Computed values

compound & case & functional & remark & result \\
\hline
otherwise H-covered Ge(001) with a (2×1) reconstruction & reaction SiCl3* + H* → SiCl2* + HCl(g) (elimination from an adsorbed fragment; the group's Cl leaves with the other site's H, and its Si atom bonds to that site) at neighbouring atoms of two dimers in one row (Ge-SiCl3 and Ge-H), 2.56 nm² supercell & r²SCAN+rVV10 & not checked against measurements & activation energy barrier (Ea) 2.83 eV; ΔE‡_rev (adsorbed products) 1.21 eV \\
Si(100)-(2×1) with a monolayer of hydrogen (one H on every dimerized Si) & reaction Si-H* + AlCl3 → Si-Cl* + AlHCl2 (ligand's swap with surface hydrogen), cell area 1.18 nm² & HSE06-D3(BJ)//r²SCAN+rVV10 with a CCSD(T) cluster correction & not checked against measurements & Ea (from the adsorbed state) 0.96 eV; energy of the activated complex with the isolated reactants taken as zero 0.15 eV; ΔE‡_rev (adsorbed products → TS) 0.50 eV; overall barrier for reaction and desorption, taken as the largest uphill energy difference from any earlier to any later state 1.39 eV \\
hydroxylated α-cristobalite SiO2(101) with 4.9 single silanols per nm² & etch step (*CH2)SiF2(CH3) + HF(g) + H2O(g) → *CH3 + H2O(g) + SiF3(CH3)(g) (HF breaking the last Si-C back bond, with H2O as the proton's relay), 1.63 nm² supercell & RPBE//r²SCAN+rVV10 & r2SCAN+rVV10 missed its lab check on barriers & intrinsic activation energy (relative to the adsorbed reactant) 2.23 eV; relative energy of the transition state, with the separated reactants as zero 1.53 eV; barrier for the reverse step, starting from the adsorbed products 3.14 eV \\
β-Si3N4(0001) with 6.0 NH2 and 6.0 NH per nm² & reaction Ga-N-H* + TaCl5 → Ga-N-TaCl4* + HCl (next cycle's ligand exchange; following N-H* + GaMe3 → N-GaMe2* + CH4 and then N-GaMe2* + NH3 → N-GaMe(NH2)* + CH4 and then N-GaMe(NH2)* + NH3 → N-Ga(NH2)2* + CH4; the grafted Ga is bonded to one N and one NH2 of the surface), 1.50 nm² cell & RPBE//r²SCAN+rVV10 & r2SCAN+rVV10 missed its lab check on barriers & activation energy, taken as the largest minimum-to-saddle rise 0.55 eV; energy of the activated complex with the isolated reactants taken as zero -0.39 eV; ΔE‡_rev (from an intermediate) 0.48 eV; overall barrier for reaction and desorption, taken as the largest uphill energy difference from any earlier to any later state 0.55 eV \\